With r²SCAN, we obtain for Na2BaMg(PO4)2 (P-3) a quadrupole coupling size (Ba) of 58.7 MHz, a highest NQR line (Ba) of 29.3 MHz, a field gradient Vzz (Mg) of 0.072 ×10²¹ V/m², a field gradient's asymmetry (Mg) of 0.00, a quadrupole coupling size (Mg) of 0.346 MHz and a highest NQR line (Mg) of 0.104 MHz. Calculations on CsKB2Br8 (P-3) with r²SCAN+rVV10 yield a quadrupole coupling size (K) of 0.556 MHz, a highest NQR line (K) of 0.278 MHz, a field gradient Vzz (B) of -0.125 ×10²¹ V/m², a field gradient's asymmetry (B) of 0.00, a quadrupole coupling size (B) of 0.123 MHz and a highest NQR line (B) of 0.061 MHz. Calculations on LaSc2Pd2 intermetallic (I4/mmm) with r²SCAN yield a quadrupole coupling size (Sc) of 7.02 MHz, a highest NQR line (Sc) of 1.51 MHz, a field gradient Vzz (Pd) of -7.91 ×10²¹ V/m², a field gradient's asymmetry (Pd) of 0.00, a quadrupole coupling size (Pd) of 126 MHz and a highest NQR line (Pd) of 37.9 MHz. Calculations on Li2ZnI3Br (Pmn21) with r²SCAN+rVV10 yield a quadrupole coupling size (Zn) of 1.11 MHz, a highest NQR line (Zn) of 0.299 MHz, a field gradient Vzz (Br) of 20.2 ×10²¹ V/m², a field gradient's asymmetry (Br) of 0.48, a quadrupole coupling size (Br) of 150 MHz and a highest NQR line (Br) of 78.1 MHz. With r²SCAN, we obtain for LaCu2Ga2 intermetallic (I4/mmm) a quadrupole coupling size (Cu) of 6.52 MHz, a highest NQR line (Cu) of 3.26 MHz, a field gradient Vzz (Ga) of -5.56 ×10²¹ V/m², a field gradient's asymmetry (Ga) of 0.00, a quadrupole coupling size (Ga) of 23.0 MHz and a highest NQR line (Ga) of 11.5 MHz. Calculations on the zirconium titanium nitride Zr2TiN3 (I4/mmm) with r²SCAN yield a quadrupole coupling size (Ti) of 15.0 MHz and a highest NQR line (Ti) of 3.22 MHz. With r²SCAN, we obtain for the bismuth chromium sulfide BiCrS2 (R-3m) a quadrupole coupling size (Cr) of 4.22 MHz, a highest NQR line (Cr) of 2.11 MHz, a field gradient Vzz (S) of 4.07 ×10²¹ V/m², a field gradient's asymmetry (S) of 0.00, a quadrupole coupling size (S) of 6.83 MHz and a highest NQR line (S) of 3.42 MHz. Calculations on Y3Cu4Ge2Si2 (Immm) with r²SCAN yield a quadrupole coupling size (Ge) of 35.6 MHz, a highest NQR line (Ge) of 5.72 MHz, a field gradient Vzz (Si) of 1.94 ×10²¹ V/m² and a field gradient's asymmetry (Si) of 0.29. Calculations on Sr2NiPdIn4 intermetallic (Amm2) with r²SCAN yield a quadrupole coupling size (Pd) of 120 MHz and a highest NQR line (Pd) of 35.8 MHz. With r²SCAN, we obtain for Mg3PdBi (P21/m) a quadrupole coupling size (Bi) of 411 MHz and a highest NQR line (Bi) of 67.1 MHz. Calculations on the rubidium lithium thorium sulfide RbLiThS3 (Cmcm) with r²SCAN+rVV10 yield a quadrupole coupling size (Li) of 0.056 MHz, a highest NQR line (Li) of 0.031 MHz, a field gradient Vzz (Th) of 18.3 ×10²¹ V/m², a field gradient's asymmetry (Th) of 0.97, a quadrupole coupling size (Th) of 1379 MHz and a highest NQR line (Th) of 367 MHz. Calculations on NaCaNpBr6 (P-31c) with r²SCAN+U yield a quadrupole coupling size (Ca) of 0.412 MHz, a highest NQR line (Ca) of 0.088 MHz, a field gradient Vzz (Br) of -9.53 ×10²¹ V/m², a field gradient's asymmetry (Br) of 0.47, a quadrupole coupling size (Br) of 71.2 MHz and a highest NQR line (Br) of 36.9 MHz. With r²SCAN, we obtain for K7SrLu2B15O30 (R32) a quadrupole coupling size (Lu) of 607 MHz and a highest NQR line (Lu) of 130 MHz. With r²SCAN, we obtain for Pd3GaSb (P21/m) a quadrupole coupling size (Sb) of 132 MHz and a highest NQR line (Sb) of 35.5 MHz. With r²SCAN, we obtain for Ni2ZnGa intermetallic (P4/mmm) a quadrupole coupling size (Zn) of 3.49 MHz, a highest NQR line (Zn) of 1.05 MHz, a field gradient Vzz (Ga) of 1.08 ×10²¹ V/m², a field gradient's asymmetry (Ga) of 0.00, a quadrupole coupling size (Ga) of 4.48 MHz and a highest NQR line (Ga) of 2.24 MHz. Calculations on the lithium tantalum oxide LiTaO2 (P63/mmc) with r²SCAN yield a quadrupole coupling size (Ta) of 1133 MHz, a highest NQR line (Ta) of 243 MHz, a field gradient Vzz (O) of -1.39 ×10²¹ V/m², a field gradient's asymmetry (O) of 0.00, a quadrupole coupling size (O) of 0.859 MHz and a highest NQR line (O) of 0.258 MHz. Calculations on Ba2SrTe3 (Immm) with r²SCAN+rVV10 yield a quadrupole coupling size (Sr) of 10.7 MHz and a highest NQR line (Sr) of 1.75 MHz. Calculations on the sodium calcium antimonide NaCaSb (P-62m) with r²SCAN+rVV10 yield a quadrupole coupling size (Ca) of 1.73 MHz and a highest NQR line (Ca) of 0.370 MHz. With r²SCAN, we obtain for TiNbMo2 (P4/mmm) a quadrupole coupling size (Nb) of 8.94 MHz, a highest NQR line (Nb) of 1.49 MHz, a field gradient Vzz (Mo) of -1.55 ×10²¹ V/m², a field gradient's asymmetry (Mo) of 0.60, a quadrupole coupling size (Mo) of 0.827 MHz and a highest NQR line (Mo) of 0.234 MHz. Calculations on Y3Rh9Si2Bi3 (P-62m) with r²SCAN yield a quadrupole coupling size (Bi) of 57.6 MHz and a highest NQR line (Bi) of 9.19 MHz. Calculations on Th2Pd2In intermetallic (P4/mbm) with r²SCAN yield a quadrupole coupling size (Pd) of 197 MHz, a highest NQR line (Pd) of 57.9 MHz, a field gradient Vzz (In) of 7.07 ×10²¹ V/m², a field gradient's asymmetry (In) of 0.00, a quadrupole coupling size (In) of 132 MHz and a highest NQR line (In) of 22.0 MHz. Calculations on LaNiRhSbP (P4/nmm) with r²SCAN yield a quadrupole coupling size (Sb) of 71.2 MHz, a highest NQR line (Sb) of 21.4 MHz, a field gradient Vzz (P) of -3.19 ×10²¹ V/m² and a field gradient's asymmetry (P) of 0.00. With r²SCAN+rVV10, we obtain for the barium magnesium palladium antimonide Ba2MgPd3Sb4 (P-4m2) a quadrupole coupling size (Mg) of 0.943 MHz and a highest NQR line (Mg) of 0.283 MHz. With r²SCAN, we obtain for the potassium magnesium hydride K4MgH6 (P4/mnc) a quadrupole coupling size (Mg) of 7.78 MHz and a highest NQR line (Mg) of 2.33 MHz. With r²SCAN+rVV10, we obtain for Tl2ThI4Cl2 (C2/m) a quadrupole coupling size (Cl) of 5.30 MHz and a highest NQR line (Cl) of 2.74 MHz. Calculations on Hf3Ir2Ga3 intermetallic (P-62m) with r²SCAN yield a quadrupole coupling size (Ga) of 28.1 MHz and a highest NQR line (Ga) of 14.0 MHz. Calculations on C14H13N3OS (P-1) with r²SCAN+rVV10 yield a quadrupole coupling size (S) of 34.0 MHz and a highest NQR line (S) of 18.5 MHz. Calculations on Ca3Co(CN)3 (P63/m) with r²SCAN yield a quadrupole coupling size (N) of 1.68 MHz and a highest NQR line (N) of 1.66 MHz. Calculations on Hf4NiSi (I422) with r²SCAN yield a quadrupole coupling size (Ni) of 14.3 MHz, a highest NQR line (Ni) of 7.13 MHz, a field gradient Vzz (Si) of 3.42 ×10²¹ V/m² and a field gradient's asymmetry (Si) of 0.00. With r²SCAN, we obtain for the nickel gallium silicide Ni2GaSi (P4/mmm) a quadrupole coupling size (Ga) of 1.75 MHz, a highest NQR line (Ga) of 0.874 MHz, a field gradient Vzz (Si) of 0.15 ×10²¹ V/m² and a field gradient's asymmetry (Si) of 0.00. Calculations on SrO (P63/mmc) with r²SCAN yield a quadrupole coupling size (O) of 0.439 MHz and a highest NQR line (O) of 0.132 MHz. Calculations on RbMnCl3·2H2O (P-1) with r²SCAN+U yield a quadrupole coupling size (Mn) of 13.8 MHz and a highest NQR line (Mn) of 4.04 MHz.